Calculated properties

Q: What does ωB97M-V//PBE0-D3(BJ) give for the gas-phase reaction Hf(OMe)3(OEt) → Hf(OH)(OMe)3 + C2H4 (remark: not checked against measurements)?
A: The ΔH‡ (298 K), one step is 275.1 kJ/mol, the single-step barrier height in Gibbs free energy at 298 K and 1 bar is 273 kJ/mol, the single-step barrier height in Gibbs free energy at 500 K and 1 bar is 271 kJ/mol and the single-step barrier height in Gibbs free energy at 700 K and 1 bar is 268 kJ/mol.

Q: What does RPBE//PBE0-D3(BJ) give for the gas-phase reaction Ir(MeCp)(cod) → IrH(cod) + cyclo[C(CH2)CHCHCHCH] (cod: 1,5-cyclooctadiene) (remark: the same calculation in ωB97M-V missed its lab check on main-group barriers)?
A: The enthalpy of activation at 298 K for a single step is 287.3 kJ/mol.

Q: What does ωB97M-V//PBE0-D3(BJ) give for the gas-phase reaction Rh(tfac)3 + H2 → RhH(tfac)2 + Htfac (tfac: trifluoroacetylacetonato) (remark: not checked against measurements; oxidative addition wasn't searched)?
A: The single-step enthalpy barrier at 298 K from separated reactants is 148.1 kJ/mol, the one-step free-energy barrier at T = 298 K and p = 1 bar, measured from the isolated reactants is 181 kJ/mol, the one-step free-energy barrier at T = 500 K and p = 1 bar, measured from the isolated reactants is 203 kJ/mol and the one-step free-energy barrier at T = 700 K and p = 1 bar, measured from the isolated reactants is 225 kJ/mol.

Task: estimate the r2SCAN-D4//PBE0-D3(BJ) result for the gas-phase reaction Al(N(CH3)2)2(iPr-amd) → Al(CH3CH(CH2)NC(CH3)NCH(CH3)CH3)(N(CH3)2) + HN(CH3)2 (iPr-amd: N,N'-diisopropylacetamidinate) (remark: the same calculation in ωB97M-V missed its lab check on main-group barriers; the saddle lies below the separated products).
Answer: enthalpy of activation at 298 K for a single step 203.5 kJ/mol